First-principles data

When the B_C defect (site 1 of 3) in Nb2CN (space group Pm) (1 in 6) is calculated with LAK (remark: doubtful: it includes the strain energy of another functional's geometry), the substitution energy is 0.04 eV. We ran PBE+D3(BJ) on Bi substituting for Se (site 1 of 2) in NbSeTe (space group P-6m2) (1 in 12) and found that its substitution energy is 1.82 eV. We ran PBEsol on Bi substituting for Ge in ZrGeO4 (space group P4/nbm) (1 in 4) and found that its substitution energy is 3.61 eV. When the Bi_Sn defect in SnSi2Ge3 (space group I-4m2) (1 in 5) is calculated with PBEsol (remark: doubtful: it includes the strain energy of another functional's geometry), the substitution energy is 1.01 eV. We ran MACE-MPA-0 (machine-learned potential) on Ni substituting for Fe in KFeTe2 (space group C2/c) (under +3% of biaxial strain in the (010) plane, 1 in 8) and found that its substitution energy is -0.07 eV. We ran LDA on the Si_Sb defect in Au5Sb (space group R32) (1 in 4) (remark: doubtful: it includes the strain energy of another functional's geometry) and found that its substitution energy is 0.10 eV. When H substituting for O in IrO2 (space group P42/mnm) (1 in 16) is calculated with r²SCAN, the substitution energy is 2.87 eV. When the As_Si defect in CaGeSi (space group Cm) (1 in 12) is calculated with r²SCAN (remark: doubtful: it includes the strain energy of another functional's geometry), the substitution energy is -0.19 eV. When Sn substituting for Al (next to 8 Al and 4 Mo) in NbMoAl6 (space group P4/mmm) (1 in 24) is calculated with SevenNet-l3i5 (machine-learned potential), the substitution energy is 0.80 eV. We ran PET-OMat-S (machine-learned potential) on the Os_Ru defect in RuLiN (space group P63mc) (under +1.6% of biaxial strain in the (0001) plane (on the ordered crystal's own axes), 1 in 8) and found that its substitution energy is 0.69 eV. When the In_Ta defect in TaSiC2 (space group P3m1) (1 in 9) is calculated with r²SCAN, the substitution energy is 1.24 eV. When the P_O defect (site 2 of 6) in Zn5MgO6 (space group P3m1) (1 in 18) is calculated with SevenNet-l3i5 (machine-learned potential), the substitution energy is 3.97 eV. When the Pt_Co defect (6-fold site) in Co7Zr4Si6 (space group Im-3m) (1 in 14) is calculated with PBEsol, the substitution energy is -0.95 eV. When Hg substituting for Ga in InGaSe2 (space group P63mc) (under -1.5% of biaxial strain in the (0001) plane, 1 in 8) is calculated with PBE+D3(BJ) (remark: doubtful), the substitution energy is 1.31 eV. We ran PBEsol on the Sb_Se defect in HgMg2S2Se (space group P3m1) (1 in 4) and found that its substitution energy is 1.56 eV. When P substituting for Se in SnSSe (space group P2/m) (1 in 8) is calculated with PBE+D3(BJ), the substitution energy is 1.76 eV. We ran r²SCAN on the O_C defect (next to 2 Hf and 4 Zr) in Zr4HfC2N3 (space group Cm) (1 in 6) and found that its substitution energy is -3.07 eV. When the Bi_Te defect in PtSTe (space group P-3m1) (1 in 8) is calculated with PET-MAD-S 1.6 (machine-learned potential) (remark: doubtful: it includes the strain energy of another functional's geometry), the substitution energy is 0.06 eV. We ran PET-OMAD-S (machine-learned potential) on the Ga_Si defect in HfSiC2 (space group R3m) (1 in 7) and found that its substitution energy is 1.32 eV. We ran PBE on Ga substituting for Si (next to 3 C and 1 Si) in Ge3Si3C2 (space group R3m) (1 in 12) and found that its substitution energy is -0.71 eV. When the Sb_Ge defect (site 1 of 3) in Ge3Si5 (space group Pmm2) (1 in 12) is calculated with PBE (remark: doubtful: it includes the strain energy of another functional's geometry), the substitution energy is 0.94 eV. When the Hf_Nb defect (site 1 of 4) in Nb2TaN3 (space group Cm) (1 in 12) is calculated with PBE, the substitution energy is -0.26 eV. When S substituting for Se (site 2 of 3) in Cd4Se3Te (space group Cm) (1 in 12) is calculated with SevenNet-0 (machine-learned potential), the substitution energy is 0.04 eV. We ran PBEsol on the Mn_Cu defect (next to 1 Au, 1 Cu and 6 Sn) in Sn4Cu3Au (space group P-3m1) (1 in 12) and found that its substitution energy is 0.60 eV. We ran PBEsol on Ga substituting for Si in Mg2SnSiN4 (space group I-4) (under +3% of biaxial strain in the (001) plane, 1 in 4) and found that its substitution energy is 4.06 eV. We ran r²SCAN on the Te_As defect in Ga4P2AsSb (space group R3m) (1 in 4) (remark: doubtful) and found that its substitution energy is 1.07 eV. We ran LDA on C substituting for N in HfMoN2 (space group P-6m2) (1 in 18) (remark: doubtful: it includes the strain energy of another functional's geometry) and found that its substitution energy is 1.96 eV. When the Au_Ru defect (next to 6 Pt and 6 Ru) in PtRu2 (space group R32) (1 in 16) is calculated with r²SCAN, the substitution energy is 1.31 eV. When Zn substituting for Al (next to 3 Ag and 9 Al) in CoAg2Al5 (space group P-3m1) (1 in 20) is calculated with PBE, the substitution energy is 0.10 eV. When Si substituting for Al in Al (space group Fm-3m) (1 in 27) is calculated with PBE (remark: doubtful: the k-mesh, or the interpolation on it, may be too coarse), the substitution energy is 0.50 eV. We ran PBE on Pd substituting for Ir in A15 Ti3Ir (space group Pm-3n) (1 in 8) and found that its substitution energy is 0.87 eV. We ran r²SCAN on Al substituting for Ge (site 2 of 2) in Ge3SiO8 (space group C2) (1 in 6) (remark: doubtful) and found that its substitution energy is -0.92 eV.